Mn4GaAlC4 [C2/m], on the lattice of Mn4GaAlB4 by DFT (PBE) => net moment 0.60 μB/atom
VSSe, two-dimensional (2D) nanosheet, on the lattice of TiSSe by DFT (PBEsol) => net moment 0.33 μB/atom